crystal & method & remark & harmonic vibrational heat capacity per unit mass at 500 K [J/(g K)] & harmonic vibrational heat capacity per unit mass at 600 K [J/(g K)] \\
\hline
amorphous Ti92Hf8 oxide & r²SCAN+rVV10 & a learned potential made the glass & 0.728 & 0.755 \\
amorphous Si94Al6 oxide & r²SCAN+rVV10 & a learned potential made the glass; the cells have voids & 0.972 & 1.04 \\